{"formula": "outward transport of fluorine atoms at the NiSi₂ (111) facet terminated by silicon", "case": "F coverage 2.0 nm⁻², lowest-energy subsurface site (depth ≤ 2.58 Å) → lowest-energy adsorption site", "xc": "rev-vdW-DF2 + harmonic transition-state theory", "remark": "not checked against measurements; a whole plane shifted sideways, so it may depend on the slab's size; a lower route may have been missed", "log₁₀(k/s⁻¹) at 200 °C": 4.8, "log₁₀(k/s⁻¹) at 300 °C": 6.2, "log₁₀(k/s⁻¹) at 400 °C": 7.2}
{"formula": "Ru(0001) clean surface", "case": "reaction N2H4 → NH2* + NH2* (dissociative adsorption), in-plane supercell area 1.01 nm²", "xc": "rev-vdW-DF2//r²SCAN+rVV10", "remark": "r2SCAN+rVV10 missed its lab check on barriers", "activation energy from the adsorbed state [eV]": 0.31, "relative energy of the transition state (zero = separated reactants) [eV]": -1.40, "energy barrier of the reverse step [eV]": 1.91}
{"formula": "cubic GaP", "sg": "F4̄3m, cubic", "case": "interstitial Ni at the P core of the 30° Shockley partial, Burgers vector 1/6⟨112⟩, line along ⟨110⟩, glide plane (111), core structure: glide set, with its core atoms paired along the line, one defect per 15.4 Å of line", "xc": "HSE06 on r²SCAN geometries", "remark": "the same calculation in r2SCAN missed its lab check in Si", "Eb to the dislocation (q = 0, Eb > 0 attractive) [eV]": 0.65}
{"formula": "gaseous AsEt", "case": "name: ethylarsenic", "xc": "CCSD(T)//ωB97X-D3(BJ)", "remark": "not checked against measurements", "vertical IP [eV]": 8.57, "EA_vert [eV]": 0.73, "adiabatic electron affinity [eV]": 0.81, "vertical detachment energy of the anion [eV]": 0.79}
{"formula": "amorphous HfO2 with 6.7 F per nm²", "case": "surface Hf atom (bonded to 5 F and O; 1.8 Å below the surface's top heavy atom)", "xc": "r²SCAN+rVV10", "remark": "one small patch, and a learned potential made the glass; the surface is metastable, as it has a lower form", "length of the shortest hafnium–fluorine bond [Å]": 1.89, "d_max(Hf–F) [Å]": 2.16, "d(Hf–O) [Å]": 1.96}
{"formula": "transition state for the gas-phase addition reaction MoO₂F₂ + HCHO → Mo(HCOO)(OH)F₂", "case": "step 1 of the 2-step singlet mechanism", "xc": "ωB97X-D3(BJ)", "d(H–C) for the bond broken by the reaction [Å]": 1.10, "Mayer bond order (MBO) of the H–C bond cleaved during the reaction": 0.93, "H–O distance (bond formed in the reaction) [Å]": 2.26, "Mayer bond order of the H–O bond formed in the reaction": 0.00, "C–O distance (bond formed in the reaction) [Å]": 3.15, "Mayer bond order of the C–O bond formed in the reaction": 0.00}
{"formula": "N on O's site in amorphous InGaZnO4 (cooled at 270 K/ps)", "case": "at an O site originally bonded to Ga at 1.82 Å, In at 2.14 Å, In at 2.32 Å", "xc": "DFT (r2SCAN)", "remark": "a learned potential made the glass; not checked against measurements, and a related check on crystals missed; the RPA puts such levels lower in energy; one site in one model", "charge-state transition level (+/-) under the CBM [eV]": 0.42}
{"formula": "GaSb", "case": "point defect F_{Sb}, 1×10²⁰ cm⁻³ neutral defects, fluorine relaxed off-site into a vacancy–interstitial-like configuration", "xc": "r²SCAN + T-matrix and Boltzmann transport", "remark": "this method missed its lab check", "loss of lattice thermal conductivity (LTC) at 300 K [%]": 65, "additional thermal resistivity at 300 K [m K/kW]": 52}
{"formula": "amorphous Si3N4 with 4.3 NH2 and 4.3 NH per nm²", "case": "reaction Ru(chd)(CO)3 → Ru(chd)(CO)2* + CO (Ru(chd)(CO)3 = tricarbonyl(1,3-cyclohexadiene)ruthenium) at a full inhibitor layer of butanal (bound by butanal → C4H8O*; 0.9 per nm²), 1.16 nm² cell", "xc": "HSE06-D3(BJ)//r²SCAN+rVV10", "remark": "not checked against measurements; an unconfirmed saddle; its edge-sharing tetrahedra may be unusually reactive; one patch of a glass that a learned potential made; the slab has a lower form", "ΔETS (vs. separated reactants) [eV]": 0.81, "activation barrier from the adsorbed state [eV]": 1.71, "ΔETS, inhibited minus uninhibited surface, each at its best site [eV]": 0.01}
{"formula": "gaseous AlMe(OEt)", "case": "name: ethoxo(methyl)aluminium", "xc": "ωB97M-V without VV10//ωB97X-D3(BJ)", "remark": "not checked against measurements", "electronic contribution to the mean static polarizability [Å³]": 12.5}
{"formula": "clean Co(0001) surface", "case": "Cl atom (in Cl2Si; bonded to Si, and to Co of the surface) of reacted Si2Cl6 (split into Cl3Si2 (on Co) and 3 × Cl (on Co)), surface coverage 1.19 nm⁻²", "xc": "PBEsol ΔSCF on r²SCAN+rVV10 geometries", "remark": "its lab check passed, but had no case like this; other products may be lower", "Cl 2p3/2 binding energy (referenced to the Fermi level, calibrated to one measured line) [eV]": 198.93}
{"formula": "atomic H adsorbed on Al/Ni-terminated NiAl(110) precovered with 2.4 (Cp) per nm²", "case": "1.64 nm² cell", "xc": "r²SCAN+rVV10//rev-vdW-DF2", "remark": "the same calculation in rev-vdW-DF2 missed its lab check on clean surfaces; the search may have missed a lower arrangement of the layer; the clean surface's cell may differ in width", "change in adsorption energy relative to the clean surface (positive = weaker binding) [eV]": 0.02}
{"formula": "gas-phase dissociative electron attachment e⁻ + Zr(SiH3)(OMe)3 → Zr(OMe)3⁻ + SiH3", "xc": "PBE0-D3(BJ)//ωB97X-D3(BJ)", "remark": "not checked against measurements", "thermochemical threshold at 0 K [eV]": 2.40}
{"formula": "cyclo[C(CHCH₃)CHCHCHCH]* → cyclo[C(CHCH₂)CHCHCHCH]* + H* on Al/Ir-terminated IrAl(110)", "xc": "rev-vdW-DF2", "remark": "not checked against measurements", "surface reaction energy ΔE, each adsorbate in its own cell [eV]": -0.41}
{"formula": "clean Cu(111) surface", "case": "one impact of a neutral 5 eV H atom, normal impact, aim point at in-plane distances of 0.71 and 1.90 Å from two outermost-layer Cu atoms, sample at 0 K, depths referenced to the topmost host atom, negative outward", "xc": "r²SCAN molecular dynamics", "remark": "the total energy wasn't well conserved; one trajectory, not a mean; leaves out the loss to the electrons, which may be larger", "kinetic energy (KE) of the substrate atoms at a simulation time of 0.3 fs [eV]": 0.00, "kinetic energy (KE) of the substrate atoms at a simulation time of 2.2 fs [eV]": 0.00, "kinetic energy (KE) of the substrate atoms at a simulation time of 4 fs [eV]": 0.00, "kinetic energy (KE) of the substrate atoms at a simulation time of 5.8 fs [eV]": 0.00, "kinetic energy (KE) of the substrate atoms at a simulation time of 6.7 fs [eV]": 0.03, "kinetic energy (KE) of the substrate atoms at a simulation time of 8 fs [eV]": 0.12}
{"formula": "amorphous In-Zn-O with In:Zn = 5:1", "case": "In atom (bonded to 5 O at 2.03 to 2.29 Å), defect-free quenched configuration #2", "xc": "DFT (r2SCAN)", "remark": "such values missed their lab check, which had only other elements; a learned potential made the glass", "¹¹⁵In C_Q [MHz]": 289, "asymmetry ηQ of the quadrupole coupling tensor": 0.26}
{"formula": "antipolar orthorhombic (Pbca) HfO2 with Y on 12.5% of the cation sites and compensating vacancies on 3.12% of the O sites", "case": "stress-free, one quasi-random Hf28Y4O62 cell", "xc": "DFT-LDA", "remark": "not checked against measurements", "energy relative to the polar orthorhombic Pca2_1 phase [meV per formula unit]": -3.0}
{"formula": "AlSb", "case": "point defect Hᵢ, defect charge of -1", "xc": "hybrid DFT (HSE06)", "remark": "rough, as an atom is too loosely held to be harmonic", "force constant k of the H–Al stretch (2 nearest Al atoms) [eV/Å²]": 1.4, "H–Sb stretching force constant for the nearest Sb atom [eV/Å²]": 1.3, "H–Al stretching force constant for the 3rd to 4th nearest Al atoms [eV/Å²]": -0.2, "H–Sb stretching force constant for the 2nd to 5th nearest Sb atoms [eV/Å²]": 0.7, "k_stretch(H–Sb) for the 6th nearest Sb [eV/Å²]": 0.1}
{"formula": "vacancy-compensated Lu-doped Hf₀.₅Zr₀.₅O₂ (monoclinic, P21/c) with 6.25% Lu on cation sites and 1.56% vacancies on O sites", "case": "fully relaxed Hf₁₅Zr₁₅Lu₂O₆₃ supercell, one special quasi-random structure", "xc": "DFT (r2SCAN)", "remark": "not checked against measurements", "shortest pseudocubic lattice parameter [Å]": 5.153, "intermediate pseudo-cubic cell parameter [Å]": 5.202, "largest of the three pseudocubic cell lengths [Å]": 5.325}
{"formula": "In₂O₃ in the amorphous state", "case": "O atom (bonded to 4 In at 2.11 to 2.37 Å) (the higher in coupling of 2 such), defect-free quenched configuration #1", "xc": "HSE06 on r²SCAN geometries", "remark": "such values missed their lab check; a learned potential made the glass", "electric quadrupole coupling constant C_Q of the O-17 nucleus [MHz]": 1.61}
{"formula": "gaseous TaO2F", "case": "name: fluorodioxotantalum", "xc": "ωB97X-D3(BJ)", "mode 1 harmonic frequency (6 modes sorted low to high) [cm^-1]": 174, "mode 2 harmonic frequency (6 modes sorted low to high) [cm^-1]": 225, "mode 3 harmonic frequency (6 modes sorted low to high) [cm^-1]": 332, "mode 4 harmonic frequency (6 modes sorted low to high) [cm^-1]": 655, "mode 5 harmonic frequency (6 modes sorted low to high) [cm^-1]": 963, "mode 6 harmonic frequency (6 modes sorted low to high) [cm^-1]": 1031}
{"formula": "CoCp(CO)2 adsorbed on fluorinated β-Ga2O3(010), with 2.9 terminal F and 8.7 bridging F per nm²", "case": "molecular adsorption, coverage 0.73 nm⁻²", "xc": "RPBE-D3//r²SCAN+rVV10", "remark": "not checked against measurements; the surface is metastable, as it has a lower form; a bond of the surface opens", "adsorption energy, defined as E(adsorbate/surface) − E(surface) − E(free adsorbate) [eV]": -1.42}
{"formula": "gaseous IrBr3", "case": "name: iridium tribromide", "xc": "ωB97M-V//ωB97X-D3(BJ)", "remark": "not checked against measurements; a ground state's spin is unsure", "adiabatic ionisation potential (AIP) [eV]": 9.28, "adiabatic electron affinity [eV]": 3.56, "vertical detachment energy of the anion [eV]": 3.69}
{"formula": "rock-salt CTi", "sg": "Fm3̄m, cubic", "case": "point defect Mn_{Ti}", "xc": "RPBE", "remark": "not checked against measurements", "relaxation volume [Å³]": -3.0, "local magnetic moment on the solute atom [Bohr magnetons]": 2.3, "total magnetization change on defect formation [Bohr magnetons]": 2.5, "dE_f/dε for biaxial strain in the (001) plane, tension positive [meV/%]": 67, "dE_f/dε (uniaxial stress ∥ [100], tensile ε > 0) [meV/%]": 27}